Computed values

atomic chlorine adsorbed on the Si-terminated (110) surface of Mo3Si with 3.7 preadsorbed PF3 per nm², 1.35 nm² surface supercell by rev-vdW-DF2 => net QTAIM charge on the adsorbate -0.63 e, work-function difference between the surface with and without the adsorbate 0.02 eV, highest unscaled harmonic adsorbate frequency ω_max 249 cm⁻¹
surface step Hf(CH3)* + H* → Hf* + CH4* on the Hf/N-terminated HfN(100) surface by RPBE//rev-vdW-DF2 (remark: this method puts whole depositions too far uphill) => ΔrE for separately adsorbed species 0.78 eV
an extra Ge atom in organosilicate glass (SiCOH) with one methyl group to each Si, charge +1, Fermi level at mid-gap, mean over cells' lowest sites by HSE06 on r2SCAN geometries (remark: not checked against measurements; the glass is a bond-switching model) => solution energy relative to a free Ge atom -0.35 eV
aqueous-phase scission of the tantalum–oxygen bond in TaO(OH)2-OTaO(OH)2 (a molecular model for Ta2O5) by the F⁻ ion, pathway with the entering group first bound to the metal, at 1 M etchant with 2 more explicit waters by ωB97M-V/SMD//B3LYP-D4 (remark: this method missed its lab check; rough, as its top isn't a saddle; the metal has fewer neighbors than in many solids, so may react far more easily than its film; the metal may hold too few waters; ωB97M-V's barriers on metals are below measured ones; forms with a further bridge, which can be much lower, were left out) => ΔG‡ component at 25 °C from the electronic energy in vacuum 25.0 kJ mol⁻¹, continuum solvation contribution to the Gibbs energy of activation at 25 °C 26.3 kJ mol⁻¹, zero-point energy contribution to the Gibbs free energy of activation at 25 °C -5.7 kJ mol⁻¹, thermal enthalpy correction to ΔG‡ (excluding ZPE) at 25 °C 0.6 kJ mol⁻¹, ΔG‡ − ΔH‡ at 25 °C (entropic term, −TΔS‡) -2.9 kJ mol⁻¹
Σ3 (111)[1-10] symmetric tilt grain boundary of CsCl-structured RuAl with substitutional Mo on Al sites, with 6.49 solute atoms per square nanometre by r2SCAN (remark: the solute's site lies off the boundary plane) => shortest Mo-Ru contact 2.56 angstrom, shortest Mo-Al contact 3.07 angstrom, QTAIM (Bader) atomic charge of the Mo solute 0.81 e, Δδn (normal expansion, relative to clean GB) 0.13 angstrom
GaP, Ga-site W (WGa), charge +1, spin 1, about Td symmetry, nucleus: Ga with 4 P at 2.36 to 2.37 Å, 7.71 Å from the atom with the most spin, mean of 12 alike by HSE06 (remark: the isotropic part lacks core polarization) => smallest-magnitude principal value of the ⁶⁹Ga hyperfine tensor 1.95 MHz, middle principal value of A(⁶⁹Ga) by magnitude 1.95 MHz, largest-magnitude principal value of the ⁶⁹Ga hyperfine tensor 2.52 MHz
gaseous NiO, name: nickel monoxide by r2SCAN-D4//ωB97X-D3(BJ) (remark: a ground state's spin is unsure) => AEA 1.48 eV
an extra N atom in amorphous W64B20N16, in one cell, at the highest saddle of the easiest endless path, with nearby atoms B 1.41, W 2.02, W 2.06 Å away, without zero-point energy by r2SCAN (remark: not checked against measurements; exchange with the host's own atoms wasn't searched, and may be easier; for H in metallic glasses such barriers are mostly above the measured ones; a learned potential made the glass) => per-atom permeation barrier relative to gaseous N2 1.24 eV
perovskite PbTiO3 with 1 Zr for Ti in 8 formula units, stress-free, space group P4mm, pseudocubic axes a ≤ b ≤ c by PBEsol (remark: not checked against measurements; functionals give different forms of the perovskite cell) => unit-cell dimension a 3.900 angstrom, b lattice parameter 3.900 angstrom, lattice parameter c 4.224 angstrom, volume per formula unit 64.25 Å3, average M–X–M angle between connected octahedra 166.1 deg
AlN, N-Hf pair (N_i–Hf_Al), charge state 0, Cs symmetry by RPBE at r2SCAN's lattice => length of the defect's N-N bond 1.500 angstrom
zinc-blende SiC, Si-site Be (BeSi), 3C polytype, charge 0, spin 1, about C2v symmetry, nucleus: Si with 4 C at 1.86 to 1.89 Å, 3.66 Å from the atom with the most spin, mean of 2 alike by HSE06 => integrated spin magnetization in the atom's Voronoi volume 0.000 electrons, net s-electron spin within the atom's projector augmented-wave sphere -0.001 electrons, Nd↑ − Nd↓ in the atom's PAW sphere 0.002 electrons
ordered Mg0.75Cd0.25Te [P-43m], Cd-site Sb (SbCd), ordered structure, atoms exchanged with the bulk elements by rev-vdW-DF2 with HSE06 band edges (remark: not checked against measurements) => formation energy for EF in the middle of the band gap 1.85 eV, defect charge state q (EF at midgap) 1 e
elementary step CH3CH2I(ad) → CH3CHI(ad) + H(ad) on acac-modified Mo(110) (ligand density 2.3 nm⁻²), 1.75 nm² cell, acac: acetylacetonate by RPBE//rev-vdW-DF2 (remark: an adsorbed state may be short-lived; the layer has a lower arrangement that the search missed) => Ea,rev (from separately adsorbed products) 0.75 eV
zinc-blende BAs, B-site Sc (ScB), spin state with total moment 1 μB for defect charge +1 and 0 μB for defect charge 0 by r2SCAN (remark: it has rearranged away from the named sites; one charge would lose its carrier to a band) => mass-weighted displacement ΔQ between charge states +1 and 0 4.58 amu^½ Å, maximum atomic displacement between charge states +1 and 0 0.52 angstrom
α-Al2O3(0001) hydroxylated to 15.3 bridging OH/nm², reaction O-H* + Al(iPr)3 → O-Al(iPr)2* + C3H8 (first ligand exchange), 1.37 nm² surface cell by rev-vdW-DF2//r2SCAN+rVV10 (remark: not checked against measurements) => adsorption energy E_ads of the reactant (negative = exothermic) -1.42 eV, overall reaction energy ΔE (isolated reactants → isolated products) -2.62 eV, reaction energy ΔE at the best site sampled, with reactants and products at infinite separation -2.78 eV, reaction energy ΔEr before product desorption, referenced to the separated reactants -3.00 eV, energy change on desorption of the product molecule (adsorbed → gas) 0.38 eV
bixbyite Sc2O3, vacancy-N pair (VO–NO), ground-state configuration in each charge state by DD-r2SCAN (remark: the supercell may bias an open shell's anisotropy; not checked against measurements) => biaxial strain coefficient of the defect formation energy ((001) plane, tensile positive), lowest value over all orientations, charge state 0 -43 meV/%, largest (most positive or least negative) strain derivative of the formation energy among defect orientations, (001) biaxial tension, q = 0 -29 meV/%, dE_f/dε for uniaxial stress ∥ [110] (ε > 0 in tension, q = 0, min. over orientations) -33 meV/%, rate of change of the formation energy with uniaxial-stress tensile strain along [110], q = 0, highest value over orientations 0 meV/%
•In≡P2O dangling bond with an added Cl, near the HfO2/InP(001) interface with In termination, depth 1.0 Å in InP from interface 2, between its lower cation-terminated (001) face and HfO2 by r2SCAN (remark: one site in one model; the site was built around H, so may be tight; a lower structure may be missing; the passivant also bonds to other atoms; not checked against measurements) => energy of reaction for passivation, with the atomic chemical potential fixed by Cl2 molecules and EF at the centre of the InP band gap (negative if energy is released) -1.41 eV, energy of passivation by HCl with release of 1/2 H2 (exothermic if negative), Fermi level at mid-gap of InP -0.44 eV
In-Zn-O in the amorphous phase (In:Zn at. ratio 2:1), O atom (bonded to 4 In at 2.06 to 2.34 Å), non-defective cell, melt-quench realization 7 by LAK on r2SCAN geometries (remark: such values missed their lab check; a learned potential made the glass; the sign means little, as η is near 1) => ¹⁷O C_Q -2.02 MHz
Rh [Fm-3m], vacancy-assisted Ca migration, substitutional on the Rh site, paired with V_Rh by PBEsol on r2SCAN geometries (remark: the same calculation in r2SCAN missed its lab check on differences between solutes) => activation energy of diffusion with equilibrium vacancies 3.63 eV, Ea for diffusion at constant cv 1.47 eV
O vacancy decorated with 2 H atoms near the amorphous ZrO2/amorphous Al2O3 interface, distance from interface 1 into the amorphous Al2O3: 0.1 Å by HSE06 (remark: one site in one model; one charge is only metastable; the glass itself may hold the carrier; this method missed its lab check) => thermodynamic charge-state transition energy (-1/-2) measured from the valence band top of amorphous ZrO2 5.17 eV
amorphous In-Ga oxide (In:Ga = 1:1), Ga atom (bonded to 4 O at 1.84 to 1.87 Å), defect-free, quenched sample 7 by r2SCAN with semicore states (remark: such values missed their lab check; a learned potential made the glass; the sign means little, as η is near 1) => quadrupole interaction constant C_Q of the ⁷¹Ga nucleus 8.7 MHz
YAG (Y3Al5O12) [Ia-3d], Y-site Rh (RhY) by DD-RSH-CAM (remark: the carriers may be the host's own; a charge may not be stable; a further charge may be stable) => minimum stable charge state -3 e
intermediate formed during F⁻-induced Zr–O scission of the ZrO2 model cluster Zr(OH)3-OZr(OH)3 in water, 4 further explicit waters, etchant at 1 mol/L, a path on which the metal first binds the new group; at this point: with the bond whole and a new group other than water on the metal by B3LYP-D4/C-PCM => distance between the central Zr and the leaving O 2.196 angstrom, length of the new Zr-F bond 2.026 angstrom, angle between the newly formed bond and the leaving-group bond 90 deg
HfZrO4 [Pc], Al on Hf's site next to Ti on Hf's site, polar orthorhombic phase, Hf and Zr in alternate (001) planes, charge 0, spin 1/2, about C1 symmetry by PBEsol on HSE06 geometries (remark: a lower, rearranged state exists) => total spin population on the Al atoms -0.01 electrons, total spin population on the Hf atoms 0.00 electrons, total spin population on the O atoms 1.02 electrons, total spin population on the Ti atoms 0.00 electrons, total spin population on the Zr atoms -0.01 electrons
a single Cr adatom at a B step (with a triangular microfacet) of Pt(111) by PBEsol (remark: the same calculation in r2SCAN+rVV10 missed its lab check on barriers) => upper-terrace diffusion barrier (hopping) 0.175 eV, diffusion barrier for hopping along the lower step edge 0.375 eV, energy barrier for an adatom at the upper step edge to hop down to the lower terrace 0.494 eV, ESB for a descending hop (descent transition state relative to terrace transition state) 0.366 eV, downhill exchange barrier at the step, from the upper edge 0.350 eV, saddle-point energy for step descent by exchange relative to the terrace-diffusion saddle point 0.223 eV
TiB2 [P6/mmm], Zr migration by the vacancy mechanism, on Ti's site, paired with a vacancy of Ti by PBEsol on r2SCAN geometries (remark: not checked against measurements; may not be converged with the cell's size) => Eb(solute–vacancy), with Eb > 0 for attraction 0.02 eV
uncovered (111) face of iridium, Cl atom (bonded to Nb) of intact adsorbed NbCl5, adsorbed at an areal density of 0.98/nm² by RPBE ΔSCF on r2SCAN+rVV10 geometries (remark: its lab check passed, but had no case like this; a charge-transfer final state, so the main line may lie higher) => Cl 2p3/2 binding energy (referenced to the Fermi level, calibrated to one measured line) 197.74 eV
bixbyite In2O3 [Ia-3], vacancy-N pair (VIn–NO), In site surrounded by 6 O atoms averaging 2.19 Å away, m_tot(q = +1) = 1 μB, m_tot(q = 0) = 2 μB, q = +1 not in its ground-state configuration by HSE06 (remark: one charge is never the lowest (negative U); such barriers missed their lab check, and real ones can be far lower) => classical electron capture barrier at charge +1 from the configuration coordinate diagram 0.11 eV
(11-20) surface of wurtzite (P63mc) ZnO, chemical potential of water -1.0 eV, referenced to the energy of a free H2O molecule at 0 K, lowest-energy termination identified by r2SCAN+rVV10 (remark: this method missed its lab check) => γ_surf 0.91 J/m^2
monoclinic HfO2, Nb-In pair (NbHf–InHf), net charge 0 e by r2SCAN (remark: such values missed their lab check) => initial-state O 1s core-level binding energy shift relative to the pristine crystal for an atom 1.2 Å from the defect center 0.64 eV, initial-state O 1s core-level binding energy shift relative to the pristine crystal for an atom 1.4 Å from the defect center 0.02 eV, initial-state O 1s core-level binding energy shift relative to the pristine crystal for an atom 2.5 Å from the defect center -0.26 eV, initial-state O 1s core-level binding energy shift relative to the pristine crystal for an atom 2.7 Å from the defect center 0.32 eV, initial-state O 1s core-level binding energy shift relative to the pristine crystal for an atom 2.8 Å from the defect center -0.09 eV, initial-state O 1s core-level binding energy shift relative to the pristine crystal for an atom 2.9 Å from the defect center 0.35 eV
In-Zn-O in the amorphous phase (In:Zn at. ratio 1:5), O atom (bonded to 1 In and 3 Zn; 3.26 Å from the defect) at interstitial H (charge +1; as a hydroxyl; nearest metals Zn at 2.4 Å, Zn at 2.5 Å, Zn at 2.5 Å, Zn at 2.6 Å and Zn at 2.6 Å) by r2SCAN (remark: not checked against measurements; a learned potential made the glass; includes a lasting rearrangement of the glass; without the cell's charged background, about 0.2 eV higher per unit of positive charge; with the core hole its sign may differ) => O 1s XPS binding energy shift (initial-state approximation) referenced to the mean of all O sites in the defect-free film 0.20 eV, defect-induced initial-state shift in the O 1s binding energy of the same atom -0.06 eV
slab model of the monoclinic ZrO2 (101) surface (P21/c, free-standing, 8 cation layers), after adsorption of 2 H2O per 42 Å² on each of the two surfaces by r2SCAN+rVV10 (remark: not checked against measurements) => relative energy ΔE taking the bulk m-phase (P21/c) and isolated H2O at 0 K as zero 139.2 meV per cation